Simulation summary

At the r2SCAN+rVV10 level, a 2D sheet of TaSSe (R3m) (1 layer) (remark: doubtful: it includes the strain energy of another functional's geometry) shows a formation energy per atom of -1.0 eV/atom.
According to PET-MAD-S 1.6 (machine-learned potential), La₃PdSn₃Ge₂ (P6̄2m) has a formation energy per atom of -0.8 eV/atom.
At the HSE06 level, Nb₄W₃Mo₄ (C2/m) (remark: doubtful: it includes the strain energy of another functional's geometry) shows a formation energy per atom of -0.1 eV/atom.
At the PBEsol level, Al₃PAs₂ (C2) shows a formation energy per atom of -0.5 eV/atom.